Simulation summary

Formula & Case & Functional & Remark & Result \\
\hline
HfO2/SiO2 on (001) Si0.75Ge0.25 coherently strained to silicon & Si atom (bonded to 1 H at 1.48 Å, 2 Si at 2.35 Å and 1 Ge at 2.39 Å; bonded to the added H; 1.6 Å into the Si0.75Ge0.25 from the Si0.75Ge0.25/SiO2 interface at the channel's upper face) at a Si vacancy with added 2 H (charge -1; spin moment 1 μB; 2.5 Å into the Si0.75Ge0.25 from the Si0.75Ge0.25/SiO2 interface at the channel's upper face) in a stack & r2SCAN ΔSCF on HSE06 geometries & atoms' shifts narrowly missed their lab check; one small model of the interface; the alloy is an ordered stand-in; the mean of any spin-split line; the frozen core made Si's shifts 12% too large in test molecules & Si 2p XPS chemical shift relative to the average binding energy inside defect-free Si0.75Ge0.25 -0.43 eV \\
SiO2/Si(001) interface & Si atom (bonded to 3 O at 1.60 to 1.62 Å and 1 Br at 2.20 Å; bonded to the added Br; 3.2 Å into the amorphous SiO2 from the interface) at a Si dangling bond (backed by three O) with added Br (charge 0; 2.9 Å into the amorphous SiO2 from the interface) in a stack & HSE06 ΔSCF & atoms' shifts narrowly missed their lab check; one small model of the interface; the frozen core made Si's shifts 12% too large in test molecules & EB(Si 2p, with defect) − EB(Si 2p, same atom without defect) 0.76 eV \\
4H-SiC with SiO2 films on its polar faces & Si atom (bonded to 3 O at 1.61 to 1.66 Å and 1 Si at 2.41 Å; 1.3 Å from the defect's centre; 3.6 Å into the amorphous SiO2 from the interface at the Si face (0001) of 4H-SiC) at an O vacancy (charge +2; 2.7 Å into the amorphous SiO2 from the interface at the Si face (0001) of 4H-SiC) in a stack & r2SCAN ΔSCF on HSE06 geometries & atoms' shifts narrowly missed their lab check; one small model of the interface; the frozen core made Si's shifts 12% too large in test molecules; includes this model's interface dipole; not converged with the cell's size & Si 2p XPS chemical shift from the mean binding energy in the defect-free 4H-SiC interior 1.91 eV \\
Si4O5N2 on Si(001) & Si atom (bonded to 3 O at 1.64 to 1.66 Å and 1 Si at 2.48 Å; 1.3 Å from the defect's centre; 4.2 Å into the amorphous Si4O5N2 from the interface) at an O vacancy (charge 0; 4.2 Å into the amorphous Si4O5N2 from the interface) in a stack & PBEsol ΔSCF on HSE06 geometries & atoms' shifts narrowly missed their lab check; one small model of the interface; the frozen core made Si's shifts 12% too large in test molecules & EB(Si 2p, with defect) − EB(Si 2p, same atom without defect) -0.56 eV; Si 2p core-level shift in the initial-state approximation, with respect to the same atom in the absence of the defect 0.02 eV; final-state component of the Si 2p CLS vs. the same atom in the defect-free cell -0.58 eV \\
Si3N4/Al0.25Ga0.75N (polar faces) & Si atom (bonded to 4 N at 1.74 to 1.91 Å; 4.1 Å from the defect's centre; 2.2 Å into the amorphous Si3N4 from the interface at the metal face (0001) of Al0.25Ga0.75N) at a Ga dangling bond (backed by three N) (charge +1; 1.1 Å into the Al0.25Ga0.75N from the interface at the metal face (0001) of Al0.25Ga0.75N) in a stack & r2SCAN ΔSCF on HSE06 geometries & atoms' shifts narrowly missed their lab check; one small model of the interface; the frozen core made Si's shifts 12% too large in test molecules & Si 2p core-electron binding energy shift (ΔCEBE), zeroed at the interior average of the amorphous Si3N4 film without the defect 0.85 eV \\
pseudomorphic Si0.5Ge0.5 on Si(001) & Si atom (bonded to 3 Si at 2.36 to 2.60 Å and 1 Ge at 2.41 Å; 2.1 Å from the defect's centre; 0.5 Å into the Si from the interface) at a Ge vacancy (charge -2; 0.7 Å into the Si0.5Ge0.5 from the interface) in a stack & PBEsol ΔSCF on HSE06 geometries & atoms' shifts narrowly missed their lab check; one small model of the interface; the frozen core made Si's shifts 12% too large in test molecules & EB(Si 2p, with defect) − EB(Si 2p, same atom without defect) -0.65 eV; Si 2p core-level shift in the initial-state approximation, with respect to the same atom in the absence of the defect -0.49 eV; final-state component of the Si 2p CLS vs. the same atom in the defect-free cell -0.16 eV \\
Si3N4 capped with SiO2 & Si atom (bonded to 3 N at 1.74 to 1.77 Å and 1 Se at 2.19 Å; bonded to the added Se; 6.0 Å into the amorphous Si3N4 from the other interface) at an N dangling bond (backed by two Si) with Se in place of the N (charge 0; 5.6 Å into the amorphous Si3N4 from the interface) in a stack & HSE06 ΔSCF & atoms' shifts narrowly missed their lab check; one small model of the interface; the frozen core made Si's shifts 12% too large in test molecules & EB(Si 2p, with defect) − EB(Si 2p, same atom without defect) -0.32 eV \\